Relaxed structures from a DFT study of O on As's site at the B core of the 90° Shockley partial in BAs (F-43m)

They can include metastable forms and reference structures, such as a clean host or a free molecule. Learned potentials proposed many of the starting structures, and made any amorphous part.

The defect in the dipole's cell (As287B288O, charge -1), relaxed in r2SCAN:
576
Lattice="16.5858 -16.6472 0.0114 18.557 16.6472 -0.0169 0 0 13.5337" pbc="T T T"
As 17.324 -14.199 0.029
B 19.226 -13.478 0.026
As 13.283 -11.449 0.022
As 19.143 -11.409 0.018
B 15.234 -10.738 0.023
B 21.055 -10.681 0.014
As 9.286 -8.681 0.02
As 15.203 -8.656 0.02
As 21.034 -8.633 0.01
B 11.26 -7.964 0.009
B 17.16 -7.961 0.018
As 17.184 -5.886 0.019
As 22.987 -5.917 0
B 24.928 -5.27 0.01
B 13.273 -5.179 0.018
B 19.147 -5.194 0.015
B 7.294 -5.129 0.023
As 24.965 -3.227 0.008
As 30.635 -3.207 -0.001
As 13.357 -3.094 0.022
As 19.236 -3.121 0.018
As 7.261 -3.013 0.034
B 26.894 -2.599 0.021
B 3.23 -2.423 0.032
B 15.367 -2.417 0.021
B 21.208 -2.442 0.008
As 32.332 -0.374 0.021
As 15.585 -0.343 0.033
B 30.36 0.289 0.022
B 1.014 0.362 0.038
B 17.575 0.351 0.025
As 17.794 2.424 0.018
As 29.988 2.363 0.019
As 12.018 2.489 0.027
As 6.381 2.6 0.013
B 13.964 3.15 0.011
B 19.788 3.116 0.018
B 31.931 3.119 0.016
As 25.851 5.129 -0.009
As 14.056 5.207 0.005
As 19.892 5.194 0.012
B 27.844 5.84 0.002
B 16.006 5.895 0.007
B 21.88 5.876 0.012
As 16.044 7.959 0.004
As 21.915 7.968 0.01
B 12.186 8.621 -0.006
B 17.99 8.66 0.005
B 23.889 8.668 0.009
As 12.184 10.659 -0.007
As 17.976 10.732 0.005
As 23.885 10.775 0.009
B 14.099 11.381 -0.007
B 19.919 11.435 0.007
As 19.846 13.511 0.009
B 15.941 14.182 0.002
B 9.251 -2.174 0.059
As 27.124 -0.588 0.133
As 3.014 -0.331 0.056
B 6.376 0.602 0.119
O 9.124 -0.766 0.16
B 11.604 0.476 0.239
B 9.972 0.103 0.871
As 9.236 2.412 1.536
B 7.352 5.973 1.645
As 14.408 -14.218 1.718
B 16.33 -13.497 1.719
As 16.233 -11.425 1.713
As 22.018 -11.352 1.709
B 12.257 -10.786 1.712
B 18.165 -10.721 1.711
As 12.24 -8.675 1.708
As 18.136 -8.65 1.708
As 23.929 -8.643 1.676
B 8.296 -7.963 1.713
B 14.214 -7.97 1.714
B 25.87 -8.001 1.691
B 20.076 -7.947 1.705
As 25.873 -5.97 1.697
As 14.238 -5.877 1.717
As 20.101 -5.885 1.706
As 8.307 -5.837 1.71
B 27.811 -5.344 1.701
B 10.305 -5.154 1.684
B 16.22 -5.192 1.714
B 22.053 -5.208 1.697
As 27.814 -3.332 1.702
As 4.261 -3.091 1.726
As 10.366 -3.064 1.671
As 16.309 -3.113 1.719
As 22.132 -3.14 1.702
B 29.698 -2.57 1.705
B 24.087 -2.483 1.702
B 6.227 -2.358 1.735
B 12.417 -2.38 1.715
B 18.299 -2.423 1.713
As 29.449 -0.54 1.706
As 18.511 -0.352 1.719
As 24.287 -0.407 1.705
B 20.534 0.337 1.71
B 26.223 0.282 1.704
B 33.25 0.344 1.705
B 3.96 0.411 1.745
B 14.693 0.359 1.729
As 26.745 2.311 1.702
As 14.888 2.433 1.703
As 20.758 2.408 1.705
As 3.615 2.481 1.715
B 28.877 2.968 1.701
B 16.854 3.125 1.704
B 22.795 3.065 1.703
B 11.1 3.223 1.676
B 5.472 3.257 1.728
As 28.832 5.11 1.698
As 16.958 5.197 1.698
As 22.865 5.161 1.7
As 11.172 5.252 1.685
B 24.865 5.834 1.7
B 13.114 5.906 1.691
B 18.925 5.892 1.699
As 13.146 7.952 1.691
As 18.965 7.969 1.698
As 24.883 7.955 1.698
B 15.08 8.65 1.694
B 20.929 8.666 1.698
As 15.067 10.71 1.694
As 20.918 10.752 1.699
B 16.993 11.419 1.695
B 22.878 11.466 1.701
As 16.919 13.489 1.695
B 18.835 14.201 1.697
As 18.634 16.294 1.7
As 12.731 -0.304 1.765
As 6.101 -0.259 1.889
As 9.877 -0.3 3.061
B 8.328 3.289 3.239
As 27.131 -0.587 3.272
As 8.319 5.304 3.313
As 17.322 -14.2 3.413
B 19.225 -13.479 3.417
As 13.283 -11.451 3.404
As 19.142 -11.411 3.404
B 15.234 -10.74 3.404
B 21.056 -10.69 3.404
As 9.285 -8.686 3.403
As 15.204 -8.66 3.403
As 21.035 -8.638 3.397
B 11.258 -7.966 3.402
B 17.16 -7.963 3.4
B 22.973 -7.963 3.377
As 11.273 -5.857 3.397
As 17.187 -5.887 3.402
As 22.987 -5.917 3.387
B 24.929 -5.271 3.387
B 13.265 -5.171 3.414
B 19.148 -5.193 3.398
B 7.316 -5.114 3.408
As 24.966 -3.227 3.395
As 30.638 -3.204 3.411
As 13.337 -3.078 3.429
As 19.239 -3.121 3.401
As 7.32 -2.978 3.412
B 26.896 -2.599 3.384
B 3.207 -2.428 3.405
B 15.356 -2.412 3.418
B 21.21 -2.442 3.4
B 9.443 -2.341 3.354
As 21.44 -0.372 3.432
As 32.338 -0.373 3.394
As 2.987 -0.335 3.413
As 15.558 -0.338 3.441
B 23.466 0.295 3.445
B 30.364 0.288 3.387
B 1.002 0.363 3.398
B 11.798 0.38 3.447
B 17.562 0.352 3.414
As 17.793 2.425 3.394
As 23.752 2.362 3.427
As 29.988 2.362 3.384
As 12.007 2.46 3.366
As 6.452 2.584 3.405
B 25.829 3.012 3.421
B 13.959 3.134 3.387
B 19.788 3.115 3.39
B 31.931 3.117 3.385
As 25.85 5.126 3.408
As 14.053 5.2 3.383
As 19.892 5.194 3.388
B 27.844 5.837 3.393
B 16.004 5.89 3.387
B 21.881 5.876 3.388
B 10.242 5.957 3.366
As 10.251 7.984 3.375
As 16.042 7.957 3.386
As 21.916 7.97 3.387
B 12.192 8.633 3.384
B 17.988 8.657 3.388
B 23.894 8.671 3.388
As 12.188 10.666 3.388
As 17.972 10.73 3.388
As 23.894 10.784 3.389
B 14.103 11.386 3.393
B 19.913 11.431 3.388
As 19.833 13.507 3.388
B 15.945 14.184 3.389
B 6.931 0.592 3.701
B 8.578 0.553 4.384
As 9.181 2.523 4.908
B 27.533 0.291 5.044
B 7.361 5.964 5.028
As 14.392 -14.223 5.103
B 16.318 -13.505 5.103
As 16.227 -11.431 5.098
As 22.027 -11.372 5.093
B 12.28 -10.757 5.097
B 18.159 -10.727 5.095
As 12.255 -8.665 5.093
As 18.13 -8.657 5.093
As 23.933 -8.646 5.063
B 8.291 -7.974 5.096
B 14.222 -7.965 5.096
B 20.067 -7.956 5.088
B 25.873 -7.989 5.074
As 25.874 -5.957 5.081
As 8.296 -5.851 5.099
As 14.245 -5.88 5.097
As 20.088 -5.899 5.09
B 27.81 -5.303 5.086
B 16.223 -5.194 5.094
B 22.034 -5.235 5.085
B 10.286 -5.145 5.094
As 27.798 -3.272 5.083
As 22.096 -3.182 5.093
As 4.23 -3.121 5.091
As 16.315 -3.118 5.097
As 10.31 -3.035 5.088
B 24.036 -2.565 5.105
B 29.665 -2.499 5.096
B 6.166 -2.369 5.091
B 12.354 -2.361 5.137
B 18.297 -2.423 5.091
As 29.513 -0.403 5.112
As 18.491 -0.349 5.092
B 20.465 0.345 5.087
B 33.25 0.342 5.094
B 3.85 0.381 5.119
B 14.588 0.366 5.147
As 26.986 2.332 5.075
As 14.879 2.436 5.087
As 20.727 2.415 5.086
As 3.625 2.469 5.092
B 16.852 3.121 5.083
B 22.749 3.091 5.086
B 28.958 3.074 5.086
B 5.501 3.231 5.094
B 11.12 3.173 5.051
As 11.171 5.232 5.055
As 16.958 5.196 5.08
As 22.847 5.175 5.084
As 28.879 5.162 5.082
B 24.848 5.849 5.083
B 13.116 5.9 5.074
B 18.925 5.887 5.08
As 13.144 7.951 5.076
As 18.963 7.964 5.079
As 24.874 7.957 5.082
B 15.082 8.644 5.078
B 20.924 8.655 5.08
As 15.07 10.703 5.08
As 20.908 10.739 5.079
B 16.994 11.42 5.08
B 22.861 11.443 5.079
As 16.923 13.493 5.083
B 18.841 14.202 5.083
As 18.647 16.295 5.086
As 24.29 -0.551 5.218
As 5.8 -0.282 5.165
As 12.523 -0.271 5.235
As 8.673 -0.273 6.385
As 26.59 -0.591 6.614
B 8.338 3.262 6.641
B 9.142 -2.335 6.689
B 25.816 2.981 6.75
As 8.319 5.288 6.709
B 10.247 5.948 6.744
As 17.321 -14.204 6.795
B 19.223 -13.487 6.787
As 13.282 -11.451 6.792
As 19.142 -11.417 6.784
B 15.232 -10.741 6.791
B 21.054 -10.691 6.775
As 9.281 -8.69 6.79
As 15.202 -8.66 6.789
As 21.03 -8.645 6.776
B 11.256 -7.973 6.784
B 17.157 -7.964 6.785
B 22.967 -7.979 6.762
As 11.277 -5.866 6.775
As 17.18 -5.89 6.787
As 22.974 -5.939 6.773
B 24.915 -5.313 6.785
B 7.259 -5.172 6.787
B 13.269 -5.182 6.788
B 19.139 -5.197 6.782
As 24.929 -3.291 6.79
As 30.632 -3.194 6.783
As 7.195 -3.079 6.782
As 13.352 -3.096 6.791
As 19.221 -3.126 6.786
B 26.832 -2.598 6.753
B 3.218 -2.428 6.795
B 15.363 -2.417 6.787
B 21.181 -2.445 6.78
As 21.337 -0.369 6.784
As 32.331 -0.372 6.79
As 2.985 -0.337 6.824
As 15.58 -0.342 6.794
B 23.292 0.288 6.778
B 30.359 0.289 6.823
B 1.002 0.357 6.81
B 6.745 0.41 6.829
B 17.559 0.351 6.781
As 23.709 2.349 6.76
As 17.787 2.424 6.779
As 29.987 2.361 6.79
As 6.481 2.503 6.765
As 12.065 2.552 6.779
B 19.777 3.117 6.779
B 31.928 3.119 6.785
B 14 3.179 6.773
As 25.843 5.109 6.758
As 14.074 5.229 6.769
As 19.886 5.193 6.776
B 27.838 5.829 6.771
B 16.018 5.906 6.772
B 21.871 5.873 6.777
As 10.252 7.98 6.751
As 16.051 7.967 6.771
As 21.905 7.959 6.775
B 12.19 8.645 6.766
B 17.994 8.662 6.772
B 23.877 8.651 6.775
As 12.181 10.688 6.77
As 17.976 10.733 6.772
As 23.862 10.748 6.774
B 14.101 11.396 6.765
B 19.917 11.432 6.773
As 19.841 13.507 6.776
B 15.941 14.187 6.773
B 11.631 0.563 7.032
B 9.98 0.562 7.685
As 9.33 2.535 8.257
As 23.934 -8.657 8.448
B 10.284 -5.123 8.439
As 10.307 -3.001 8.386
B 5.486 3.224 8.429
B 11.176 3.304 8.444
B 7.362 5.954 8.411
As 14.405 -14.22 8.486
B 16.326 -13.501 8.484
As 16.231 -11.429 8.48
As 22.026 -11.376 8.452
B 12.252 -10.79 8.483
B 18.162 -10.725 8.474
As 12.235 -8.677 8.48
As 18.132 -8.655 8.474
B 8.292 -7.967 8.481
B 14.21 -7.973 8.481
B 20.07 -7.954 8.468
B 25.877 -8.011 8.46
As 25.876 -5.984 8.465
As 14.233 -5.881 8.484
As 20.089 -5.894 8.471
As 8.295 -5.839 8.474
B 27.792 -5.282 8.469
B 16.214 -5.195 8.48
B 22.037 -5.224 8.465
As 22.099 -3.158 8.47
As 27.784 -3.233 8.47
As 4.245 -3.104 8.491
As 16.301 -3.116 8.484
B 24.045 -2.506 8.47
B 29.687 -2.51 8.472
B 6.198 -2.361 8.505
B 12.396 -2.354 8.462
B 18.282 -2.425 8.479
As 29.373 -0.475 8.471
As 24.144 -0.41 8.471
As 12.738 -0.283 8.525
As 18.456 -0.349 8.487
B 20.43 0.341 8.478
B 26.145 0.251 8.471
B 33.247 0.343 8.479
B 3.945 0.385 8.515
B 14.7 0.365 8.497
As 26.735 2.276 8.47
As 14.895 2.44 8.47
As 20.725 2.41 8.472
As 3.62 2.464 8.464
B 28.872 2.961 8.469
B 16.857 3.127 8.474
B 22.765 3.076 8.471
As 28.825 5.103 8.466
As 16.961 5.199 8.466
As 22.852 5.164 8.468
As 11.203 5.308 8.451
B 24.859 5.822 8.467
B 13.14 5.937 8.458
B 18.925 5.893 8.468
As 24.879 7.947 8.465
As 13.157 7.976 8.458
As 18.964 7.969 8.466
B 15.089 8.663 8.462
B 20.925 8.663 8.466
As 15.071 10.72 8.462
As 20.912 10.746 8.467
B 16.996 11.424 8.464
B 22.868 11.456 8.468
As 16.922 13.493 8.464
B 18.838 14.202 8.467
As 18.631 16.294 8.474
As 5.982 -0.261 8.586
As 9.872 -0.23 9.712
B 8.336 3.238 10.008
B 21.054 -10.698 10.148
B 22.967 -7.98 10.142
B 24.914 -5.315 10.147
As 24.928 -3.293 10.149
B 9.398 -2.284 10.098
B 30.355 0.289 10.122
As 29.987 2.362 10.148
As 12.018 2.479 10.134
As 6.412 2.615 10.137
As 8.338 5.281 10.083
B 10.251 5.957 10.141
As 10.251 7.985 10.149
B 12.19 8.646 10.147
As 12.181 10.688 10.147
As 17.321 -14.202 10.176
B 19.224 -13.482 10.165
As 13.283 -11.453 10.171
As 19.141 -11.415 10.164
B 15.233 -10.742 10.17
As 9.281 -8.684 10.171
As 15.203 -8.662 10.17
As 21.031 -8.648 10.154
B 11.249 -7.95 10.166
B 17.158 -7.965 10.166
As 17.181 -5.891 10.168
As 22.973 -5.94 10.152
As 11.26 -5.824 10.159
B 13.259 -5.163 10.173
B 19.139 -5.198 10.164
B 7.316 -5.106 10.175
As 30.631 -3.194 10.162
As 13.328 -3.071 10.18
As 19.223 -3.127 10.167
As 7.307 -2.963 10.171
B 26.831 -2.599 10.187
B 3.213 -2.427 10.18
B 15.35 -2.41 10.178
B 21.182 -2.445 10.163
As 21.34 -0.368 10.166
As 32.327 -0.372 10.162
As 2.99 -0.333 10.183
As 15.555 -0.336 10.214
B 23.294 0.288 10.166
B 1.002 0.361 10.179
B 11.796 0.405 10.2
B 17.547 0.354 10.195
As 17.787 2.426 10.169
As 23.71 2.35 10.181
B 25.817 2.983 10.189
B 13.97 3.141 10.16
B 19.78 3.12 10.165
B 31.929 3.118 10.153
As 25.844 5.112 10.176
As 14.059 5.205 10.151
As 19.89 5.197 10.16
B 27.839 5.833 10.16
B 16.009 5.892 10.158
B 21.878 5.881 10.158
As 16.045 7.958 10.154
As 21.916 7.973 10.157
B 17.99 8.658 10.158
B 23.895 8.673 10.155
As 17.974 10.731 10.156
As 23.894 10.788 10.155
B 14.101 11.396 10.156
B 19.915 11.432 10.158
As 19.837 13.508 10.159
B 15.941 14.187 10.154
As 26.588 -0.592 10.328
B 6.838 0.62 10.32
B 8.475 0.793 10.692
As 24.29 -0.552 11.726
As 9.156 2.456 11.739
As 22.016 -11.345 11.847
As 23.936 -8.652 11.828
B 25.873 -7.991 11.847
B 22.033 -5.234 11.844
As 22.094 -3.181 11.847
B 24.035 -2.566 11.834
B 29.663 -2.5 11.847
As 29.509 -0.404 11.832
As 3.611 2.482 11.85
B 11.103 3.138 11.827
B 5.47 3.273 11.835
As 11.159 5.211 11.83
As 28.879 5.164 11.848
B 13.108 5.885 11.84
B 24.85 5.854 11.849
B 7.365 5.951 11.793
As 13.139 7.942 11.837
As 18.966 7.967 11.85
As 24.878 7.966 11.848
B 15.078 8.639 11.844
As 15.068 10.699 11.842
As 20.916 10.747 11.849
B 16.992 11.419 11.847
B 22.874 11.456 11.849
As 16.923 13.492 11.846
As 14.394 -14.223 11.869
B 16.321 -13.503 11.868
As 16.227 -11.43 11.864
B 12.28 -10.753 11.86
B 18.161 -10.727 11.859
As 12.253 -8.658 11.854
As 18.13 -8.657 11.858
B 8.295 -7.96 11.863
B 14.221 -7.961 11.859
B 20.069 -7.96 11.85
As 25.873 -5.959 11.851
As 14.243 -5.876 11.859
As 20.088 -5.901 11.853
As 8.304 -5.828 11.865
B 27.809 -5.306 11.852
B 16.222 -5.193 11.86
B 10.28 -5.095 11.859
As 27.797 -3.274 11.857
As 4.25 -3.105 11.865
As 16.312 -3.117 11.863
As 10.317 -2.954 11.86
B 6.206 -2.357 11.88
B 12.367 -2.356 11.884
B 18.296 -2.423 11.861
As 5.903 -0.272 11.923
As 18.492 -0.349 11.873
B 20.465 0.346 11.863
B 27.53 0.292 11.898
B 33.247 0.342 11.858
B 3.878 0.402 11.885
B 14.589 0.366 11.912
As 26.986 2.334 11.864
As 14.874 2.434 11.863
As 20.729 2.417 11.857
B 16.85 3.122 11.86
B 22.75 3.093 11.853
B 28.958 3.075 11.851
As 16.958 5.196 11.852
As 22.85 5.178 11.851
B 18.926 5.889 11.853
B 20.929 8.662 11.85
B 18.842 14.202 11.851
As 18.645 16.296 11.857
As 12.525 -0.281 11.988
B 22.973 -7.963 13.524
As 11.281 -5.857 13.534
As 21.438 -0.371 13.517
B 23.465 0.295 13.498
As 23.753 2.363 13.512
B 25.829 3.013 13.517
B 8.301 3.221 13.454
As 8.301 5.266 13.483
B 10.232 5.924 13.518
As 10.243 7.965 13.522
